Within r²SCAN, Rh5InGa4 (P4/mmm) is found to have an interband ε2 (3 eV) of 12 and an interband ε2 (5 eV) of 4.9.
Within r2SCAN+rVV10 shifted to the HSE06 gap, In1 La1 Te2 (Amm2) is found to have a refractive index at long wavelengths of 4.27, an electronic permittivity of 18.3, a refractive index at 589 nm of 3.28, a birefringence at long wavelengths of 1.244, a birefringence at 589 nm of 2.409 and an onset of direct absorption at 1 per μm of 0.70 eV.
Within r2SCAN+rVV10, Cd1 Rb1 S3 Sc1 (P2_1/m) is found to have an electron mass (along b) of 0.46 m_e, an electron mass (along a) of 1.5 m_e and an electron mass (normal to the ab plane) of 29 m_e.
Within r²SCAN, Mg5NiCu4 (P4/mmm) is found to have an elastic constant (C11) of 105 GPa, an elastic constant (C12) of 66.4 GPa, an elastic constant (C13) of 70.0 GPa, an elastic constant (C33) of 97.3 GPa, an elastic constant (C44) of 71.7 GPa and an elastic constant (C66) of 69.4 GPa.